First-principles data

formula	case	method	remark	stable charge with the Fermi level at the VBM of amorphous InGa3Zn2O8 [e]	stable charge with the Fermi level at the CBM of amorphous InGa3Zn2O8 [e]
complex of one oxygen vacancy and 2 fluorine atoms near the a-HfO2/a-InGa3Zn2O8 interface	2.0 Å into the a-HfO2 from interface 1	TASK	one site in one model; shallow levels aren't counted; includes a wider rearrangement of the stack	2	0.00
complex of one oxygen vacancy and 2 hydrogen atoms near the a-Al2O3/a-InGa3Zn2O8 interface	0.3 Å into the a-InGa3Zn2O8 from interface 1	HSE06 hybrid DFT	one site in one model; shallow levels aren't counted; the passivant doesn't stay bonded at the defect; a nearby site is lower; a lower state of another sort isn't counted; includes a wider rearrangement of the stack; its depth differs with its charge	4	2